{"compound": "AlF3/α-AlF3(01-12) with one AlF3 unit added", "system": "reaction Al* + 3 F* + 2 HCOOH(g) → AlF(HCOO)2(g) + 2 HF(g) at the added Al atom (originally bonded to 5 F), 1.92 nm² surface cell", "method": "rev-vdW-DF2//r2SCAN+rVV10", "remark": "r2SCAN+rVV10 missed its lab check on which materials etch", "energy change of the overall reaction per etched atom [eV]": 2.77}
{"compound": "bare a-Al2O3", "system": "reaction Al* + 3 CH3OH(g) → Al vacancy holding 3 H + Al(OCH3)3(g) at a top Al atom (originally bonded to 3 O), 1.11 nm² surface cell", "method": "ωB97M-V//r2SCAN+rVV10", "remark": "r2SCAN+rVV10 missed its lab check on which materials etch; one patch of a glass that a learned potential made", "energy change of the overall reaction per etched atom [eV]": -1.09}